Calculated properties

crystal  space group  case  theory  remark  result
Si2N2O  Cmc21  F on O's site next to interstitial H, charge -2, C1 symmetry, atom: the defect's F, with 1 Si as neighbours  r2SCAN  the structure may be metastable in r2SCAN  on-site force constant along the stiffest axis (all other atoms fixed) 15.9 eV/Å²; on-site IFC (intermediate axis, other atoms fixed) 6.17 eV/Å²; smallest eigenvalue of the on-site force-constant matrix with all other atoms held fixed 3.74 eV/Å²
β-Si3N4  -  substitutional As impurity at the Si site (As_Si), charge -2, spin 1/2, about C1 symmetry, nucleus: Si with 4 N at 1.70 to 1.76 Å, 2.91 Å from the atom with the most spin  PBEsol on HSE06 geometries  this charge is never the stable one; the isotropic part lacks core polarization  ²⁹Si a_iso -21.3 MHz; ²⁹Si anisotropic HFCC A_aniso (A∥ = A_iso + 2A_aniso) -1.29 MHz
amorphous HfO2 with 6.7 OH per 100 Å² of surface  -  reaction [C2H5O]* + MoCl5 → Cl* + [C2H5O]MoCl4 at a full inhibitor layer of ethanol (bound by EtOH + OH* → C2H5O* + H2O; 5.9 per nm²), 1.19 nm² supercell  r²SCAN+rVV10  an unconfirmed saddle; one patch of a glass that a learned potential made  Mo–O distance of the forming or breaking bond in the activated complex 1.98 Å; Cl–Hf distance of the forming or breaking bond in the activated complex 2.91 Å; Mo–Cl distance of the forming or breaking bond in the activated complex 2.43 Å; O–Hf distance of the forming or breaking bond in the activated complex 2.66 Å
MoSi2  I4/mmm  unsupported (110) film with a thickness of 1.81 nm, made, 8-atomic-layer slab, ordered N adsorption on the top side at a coverage of 5.6 × 10¹⁴ atoms/cm²  RPBE on rescaled r²SCAN geometries  not checked against measurements  E_ads per N atom (vs. ½ N2, negative = exothermic, ZPE excluded) -0.21 eV